Calculations on Li5Mn3Ti2O10 (P-1, #2) with r2SCAN+U yield a volume per atom of 9.5 Å³ per atom. With r2SCAN+rVV10, we obtain for SrIn2I8 (I422, #97) a volume per atom of 49.6 Å³ per atom.